Calculated properties

At the PBEsol level, the (11-20) surface of Sr3SSe2 (P-3m1) (6.5 Å film) shows an electron affinity of 2.6 eV.

At the PBEsol level, the Sn$_{2}$PbS$_{2}$Se(110) surface (Cmc2$_{1}$, orthorhombic) (17.0 Å film) (remark: doubtful: the cells may differ in a second way, such as a distortion that only some of them made, so their differences needn't come from the stated change) shows an electron affinity of 3.8 eV.

At the MS1 level, the (100) surface of AgVF6 (C2/m) (3.9 Å film) shows an electron affinity of 6.3 eV.

At the SCAN+rVV10 level, a two-dimensional structure of AsP$_{3}$ (Pm, monoclinic) (3 layers) (remark: doubtful) shows an electron affinity of 4.1 eV.